DFT results

InSb2S4Cl (P21/m) / r²SCAN+rVV10 / electron effective mass: 0.57 electron masses
calcium samarium oxyborate (Ca4SmO(BO3)3) (Cm) / r²SCAN (remark: 4f moments left out) / magnetic moment: 0.00 μB per atom
Be(NO3)2 (I-42d) / optB86b-vdW / volume: 20.9 Å³ per atom
Li7Sr2Pt intermetallic (R3m) / r²SCAN / density: 2.82 g/cm³ / cohesive energy: 2.17 eV/atom
Tl3(HSeO3)(SeO4)·2H2O (P1) / HSE06 / calculated least direct gap: 4.65 eV / calculated band gap with spin-orbit coupling: 4.28 eV
Cs2PbGeBr6 (P21/m) / r²SCAN / volume: 39.5 Å³ per atom
CaHf2TaHg2 intermetallic (P4/mmm) / r²SCAN / magnetic moment: 0.00 μB per atom
GeOsS (P21/c) / r²SCAN / density: 10.13 g/cm³ / cohesive energy: 5.22 eV/atom
lead copper tin telluride (PbCu2SnTe3) (Pnma) / r²SCAN / electronic permittivity: 21.00
ZnGeAsP (I212121) / r²SCAN with independent particles and r²SCAN's gap / electronic permittivity by independent particles: 12.16 / spread of the onset of absorption between polarisations: 0.09 eV
Y3CSb (Cmcm), wavelength: 633, thickness: 10 / r²SCAN, for the best-conducting or the mean polarisation / energy of the lowest plasmon for the best-conducting or the mean polarisation: 14.98 eV
holmium rhodium germanide (Ho3Rh2Ge3) (Cmcm) / r²SCAN+rVV10, from the Fermi surface / mean plasma frequency: 2.97 eV